Simulation summary

We ran r2SCAN on Be₂Pd₃Sr (P6/mmm) and found that its E_f is -0.60 eV atom⁻¹.
When Al₅CoZr (P4/mmm) is calculated with PBEsol, the E_f is -0.50 eV atom⁻¹.
When KYCdTe3 (R3m) is calculated with r2SCAN+rVV10, the E_f is -1.26 eV atom⁻¹.
We ran r2SCAN on HgNaSb (F4̄3m) and found that its E_f is -0.29 eV atom⁻¹.